metal–ligand bond scission on Ir(100) (Ir(cyclo[C(CH2CH2)CHCHCHCH])(cod)* → Ir(cod)* + cyclo[C(CH2CH2)CHCHCHCH]*) (cod: 1,5-cyclooctadiene) was studied in rev-vdW-DF2 (remark: this method missed its lab check; an adsorbate's ring lies on the surface, and has nearly left its metal; close to its periodic image, so may depend on the cell's size; the barrier may be far too high, as the path may not begin at the reactant's lowest pose; no saddle, as the path falls straight to the products), where its energy barrier of the proposed pathway from the adsorbed reactant equals 0.57 eV.

interstitial H in amorphous In-Sn-Zn oxide (In:Sn:Zn = 4:1:1) (mean over samples) was studied in HSE06 (relaxed in HSE06) (remark: a learned potential made the glass; the activation energy is too high, to judge by measurements on In-Ga-Zn oxides), where its macroscopic migration barrier, highest saddle on the easiest long-range path minus deepest-site energy, q = +1 equals 1.35 eV.

a T-phase (P42/nmc) ZrO2 (101) film with 6 layers of metal ions and vacuum on both sides (hkl for a, b, c = 3.6, 3.6, 5.2 Å, (1×2) lateral supercell, no adsorbates, 2 La_Zr and 1 V_O in each 91 Å² surface cell, dopants in cation layer 1) was studied in LDA on r2SCAN+rVV10 geometries (remark: not checked against measurements), where its energy to incorporate lanthanum from hexagonal La2O3 while expelling monoclinic ZrO2 equals -1.369 eV per La and its vacuum-level step change ΔΔE_vac (doped minus undoped, dopant side minus opposite side) equals -0.65 eV.

Within LAK ΔSCF on r2SCAN geometries, a Zn atom (neighbours O at 1.87, 1.87 and 1.98 Å; nearest metal In at 3.12 Å; 2.34 Å from the defect) at an O vacancy (charge +2; the missing O was bonded to 1 In and 3 Zn; nearest metals Zn at 2.2 Å, In at 2.2 Å, Zn at 2.3 Å, Zn at 2.3 Å and In at 2.8 Å) in amorphous In-Ga-Zn oxide (In:Ga:Zn = 5:1:3) (remark: not checked against measurements; a learned potential made the glass; without the cell's charged background, about 0.2 eV higher per unit of positive charge) is found to have a Zn 2p BE shift vs. mean Zn BE of the defect-free film of 0.67 eV.

Within a mean-field microkinetic model on rev-vdW-DF2 (worse than guessing on published processes), CoSi2 thermal ALD (Co(acac)2 → SiH2I2) on Co/Si-terminated CoSi2(110) (doses: 10 Pa for 2 s then 100 Pa for 10 s, with 5 s purges, acac: acetylacetonate) (remark: this model missed its lab check; the model has no sink for the precursor's carbon, so any that stays limits growth; no growth of CoSi2, with solid C favoured; that may be false, as this functional puts deposition too far uphill) is found to have a net number of Co atoms deposited per unit area per cycle at 200 °C of 0.00 atoms/nm², a net number of Si atoms deposited per unit area per cycle at 200 °C of 0.00 atoms/nm², a net number of Co atoms deposited per unit area per cycle at 300 °C of 0.00 atoms/nm², a net number of Si atoms deposited per unit area per cycle at 300 °C of 0.00 atoms/nm², a net number of Co atoms deposited per unit area per cycle at 400 °C of 0.00 atoms/nm² and a net number of Si atoms deposited per unit area per cycle at 400 °C of 0.00 atoms/nm².

Within optB88-vdW//rev-vdW-DF2, Rh(EtCp)(cod) adsorbed on Rh(211) precovered with 7.3 CO per nm² (1.78 nm² cell, cod: 1,5-cyclooctadiene) (remark: the same calculation in rev-vdW-DF2 missed its lab check on clean surfaces) is found to have an E_ads (negative if bound) of -2.09 eV.

A Pb_Ca center in alpha-CaF2 was studied in DD-RSH-CAM (remark: spin-orbit coupling matters here, and is left out; the host's gap may be too wide), where its trap level E_t − E_v (−3/−4) equals 11.93 eV and its trap depth E_c − E_t (−3/−4) equals 1.42 eV.

Within r2SCAN+rVV10, the reaction Si-O-H* + SiCl4 → Si-O-SiCl3* + HCl (next cycle's ligand exchange; following O-H* + SiCl4 → O-SiCl3* + HCl and then O-SiCl3* + H2O → O-SiCl2(OH)* + HCl and then O-SiCl2(OH)* + H2O → O-SiCl(OH)2* + HCl and then O-SiCl(OH)2* + H2O → O-Si(OH)3* + HCl; the grafted Si is bonded to one O of the surface) on α-cristobalite SiO2(101) with a single-silanol density of 4.9 nm⁻² (lateral cell size 1.63 nm²) is found to have a zero-point vibrational energy (ZPVE) correction to the barrier from the adsorbed state of -0.10 eV, a zero-point energy correction to the transition-state energy relative to the separated reactants of -0.09 eV, a ZPE correction to E_ads (before reaction) of 0.01 eV and a vibrational zero-point energy of the separated products relative to the separated reactants of -0.15 eV.

Within r2SCAN with semicore states, an O atom (bonded to 3 In and 1 Ga at 2.13 to 2.19 Å) in amorphous InGaO_x (In/Ga = 2/1) (quenched, defect-free, sample ID 8) (remark: such values missed their lab check; a learned potential made the glass; the sign means little, as η is near 1) is found to have a ¹⁷O C_Q of 3.29 MHz.

a Si dangling bond (backed by three Si) with P in place of the Si near the interface of SiO2 on Si0.75Ge0.25(001) strained to Si (distance from interface 2 into the Si0.75Ge0.25: 0.8 Å) was studied in DFT-r2SCAN (remark: one site in one model; shallow levels aren't counted), where its stable charge state across the Si0.75Ge0.25 band gap equals 0.00 e.

amorphous As2Se3 with one added Co atom (charge q = +1, E_F − E_VBM = E_g/2, mean of the per-cell minimum-energy sites) was studied in DD-PBE0 on r2SCAN geometries (remark: not checked against measurements; a learned potential made the glass; the guest binds to a flaw of the glass in some cells), where its dissolution energy with respect to a free Co atom equals -4.08 eV.

Dissolved Re in Mo3Al (Pm-3n) (rich limits set by the pure elements or spontaneous vacancies, ignoring other compounds) was studied in DFT-r2SCAN (remark: this method missed its lab check; this route is in doubt), where its equilibrium E_a for Mo-vacancy-assisted diffusion from the ground-state site, Mo-rich equals 6.77 eV and its activation energy for Mo-vacancy-mediated diffusion at equilibrium under Al-rich conditions, referenced to the most stable site equals 6.43 eV.